Calculated properties

[r²SCAN] MoZn3 (P4/mmm), on the lattice of TaZn3: density of states within about 0.2 eV of the Fermi level = 0.685 states/eV per atom, mean Fermi velocity = 3.779 10⁵ m/s, Drude plasma energy (in the basal plane) = 5.043 eV, resistivity times mean free path, ρλ (mean over directions) = 10.59 10⁻¹⁶ Ω m², resistivity times mean free path, ρλ (in the basal plane) = 10.38 10⁻¹⁶ Ω m², resistivity times mean free path, ρλ (along c) = 11.05 10⁻¹⁶ Ω m²